Simulation summary

Within LDA, Sn_{Si} in CsCl-type FeSi (1 in every 16 substituted) (remark: doubtful: it includes the strain energy of another functional's geometry) is found to have an energy of substitution of 3.02 eV.

Ti2Co2NiSi4 [P-3m1] was studied in r2SCAN, where its calculated band-gap energy equals 0.00 eV.

Within HISS, VCr₅ [Cmmm] is found to have an electronic DOS in a window of about ±0.4 eV centered on the Fermi energy of 0.397 states/eV per atom.

Within LDA, Ni_{Ge} in Mg₃CuAl₃Ge₂ [P31m] (1 in every 6 substituted) is found to have an electronic DOS in a window of about ±0.4 eV centered on the Fermi energy of 0.281 states/eV per atom.

Within HSE06, Mg_{Ga}× in MgPt₂Ga [P6₃/mmc] (pure-element reservoirs, 32-atom supercell) (remark: doubtful: it includes the strain energy of another functional's geometry) is found to have a formation energy of 0.28 eV.

the BaZn₂AsSb(100) surface [P4/nmm] (7.3 Å thick film) was studied in LDA, where its electronic DOS in a window of about ±0.2 eV centered on the Fermi energy equals 0.426 states/eV per atom.

ScZrS₃ [P6̄c2] was studied in AM05 (remark: doubtful: it includes the strain energy of another functional's geometry), where its formation enthalpy equals -1.68 eV per atom.

S substituting for Se (site 2 of 4) in a sheet of WMo2Se4Te2 (1 in 12) was studied in HSE12, where its calculated largest energy gap near the Fermi level equals 2.123 eV and its calculated energy of the lowest unoccupied state relative to the highest occupied state equals 2.123 eV.

Within r2SCAN, V_{Cl}× in BaPbCl₄ [P4/mmm] (24 atoms per supercell) is found to have a total magnetic moment per cell of 1 μ_B and a highest spin moment of any atom of 0.126 μ_B.

the Cu₅Al₂Si(100) surface [I4/mmm] (9.4 Å thick film) was studied in HSE06, where its calculated band-gap energy equals 0.00 eV.

Within PBEsol+DMFT, FeCo3Ni8 [P-31m] is found to have a largest screened d-shell local moment in the paramagnetic phase of 2.520 μ_B and a maximum instantaneous local moment of a d shell of 2.753 μ_B.

Within HSE06, the ZrPd₅In₄(101) surface [P4/mmm] (13.0 Å thick film) is found to have a calculated band-gap energy of 0.00 eV.

Within SevenNet-l3i5 (machine-learned potential), ScGe3 [Cmcm] is found to have a lowest ω_opt(Γ) (< 0 if imaginary) of 44.14 cm-1.

An ultrathin sheet of AsP₃ [Cm] (1L) was studied in HSE06+BSE, where its binding energy Eb of the lowest-energy direct exciton equals 0.728 eV and its lowest bright exciton energy equals 1.929 eV.

Si substituting for Ga (next to 2 As and 2 Sb) in Ga4AsSb3 [P-4m2] (1 in 16) was studied in HSE06, where its calculated largest energy gap near the Fermi level equals 0.400 eV and its calculated energy of the lowest unoccupied state relative to the highest occupied state equals 0.000 eV. When undoped GaAs0.25Sb0.75 (alloy, F-43m) is measured, the band gap is 0.68 eV (polycrystal, 300 K, optical).

S_{Te} (site 2 of 4) in WMo₂Se₂Te₄ [P3m1] (1 in every 28 substituted) was studied in optB88-vdW (remark: doubtful: it includes the strain energy of another functional's geometry), where its energy of substitution equals -1.27 eV.

the stannite Ag₂CdGeSe₄(100) surface (11.7 Å thick film) was studied in LDA (remark: doubtful: it includes the strain energy of another functional's geometry), where its surface formation energy equals 0.64 J/m^2.

V_{Cu}× in Sc₄Pt₂AgCu [R3̄m] (pure-element reservoirs, 32-atom supercell) was studied in MACE-MPA-0 (machine-learned potential), where its formation energy equals 0.55 eV.

S_{Zr}× in Hf₂Zr₂NbS₁₀ [P3̄m1] (pure-element reservoirs, 45-atom supercell) was studied in PET-MAD-S 1.6 (machine-learned potential) (remark: doubtful: it includes the strain energy of another functional's geometry), where its formation energy equals 7.04 eV.

Within r2SCAN, a neutral vanadium-on-Nb antisite in Nb₂VW [P4/mmm] (32 atoms per supercell) (remark: not the ground state; doubtful) is found to have an average outward displacement of the defect's nearest neighbors of -0.044 angstrom and a maximum host-atom displacement of 0.048 angstrom.

Within vdW-DF2, the PdAgZn₂(110) surface [P4/mmm] (6.0 Å thick film) is found to have a vacuum work function of 4.28 eV.

the VRh(100) surface [Cmmm] (11.5 Å thick film) was studied in BEEF-vdW, where its electronic DOS in a window of about ±0.2 eV centered on the Fermi energy equals 1.237 states/eV per atom.

Within r2SCAN, the Ti₂Pt₃Zn₂(0001) surface [R3̄m] (19.9 Å thick film) is found to have a vacuum work function of 4.49 eV.

Within MACE-MPA-0 (machine-learned potential), InB₃N₄ [P3m1] (remark: doubtful: it relaxed to a cell whose proportions differ from the given one's by over 8%; without LO-TO splitting) is found to have a top zone-centre optical mode of 1110 cm-1.

Within r2SCAN, the La₃RhAl₃Ge₂(101̄0) surface [P6̄2m] (18.7 Å thick film) is found to have an electronic DOS in a window of about ±0.2 eV centered on the Fermi energy of 0.434 states/eV per atom.

the Rb₄KI₅(110) surface [I4/mmm] (14.5 Å thick film) was studied in HSEsol (remark: doubtful: it includes the strain energy of another functional's geometry), where its surface formation energy equals 0.09 J/m^2.

PdAu [Pmma] was studied in PBEsol+DMFT, where its largest screened d-shell local moment in the paramagnetic phase equals 0.023 μ_B, its maximum instantaneous local moment of a d shell equals 0.629 μ_B and its mass enhancement m*/m equals 1.046.

Within N12, W substituting for V in VRh3 [Pm-3m] (1 in 8) (remark: doubtful: it includes the strain energy of another functional's geometry) is found to have an energy of substitution of 0.40 eV.

Within r2SCAN+D3(BJ), Hg_{Ag} (8-fold site) in Ag₂CuAsO₄ [P1] (1 in every 10 substituted) is found to have a total magnetic moment per cell of 1 μ_B and a highest spin moment of any atom of 0.396 μ_B.

Within HSE06, the Rh₄CoGa₅(110) surface [P4/mmm] (4.2 Å thick film) (remark: doubtful) is found to have a vacuum work function of 4.74 eV.

Within LDA, P_{S} (site 2 of 2) in In₇GaSe₆S₂ [Pm] (1 in every 4 substituted) is found to have a calculated energy of the lowest unoccupied state relative to the highest occupied state of 0.000 eV.

Within MACE-MPA-0 (machine-learned potential), a neutral O interstitial in Ga2Al3N5 [C2/m] (40-atom cell, from the pure elements) is found to have a formation energy of 1.78 eV.